[rev-vdW-DF2] CH3NC(CH2)NCH2 adsorbed on Al/Cu-terminated θ-CuAl2(101): d_min(C–Al), adsorbate C to surface Al = 2.05 Å, d_min(N–Al), adsorbate N to surface Al = 1.92 Å, d_min(N–Cu), adsorbate N to surface Cu = 2.03 Å, longest C-N bond length in the adsorbate = 1.49 Å, intramolecular C–C bond length of the adsorbed species = 1.43 Å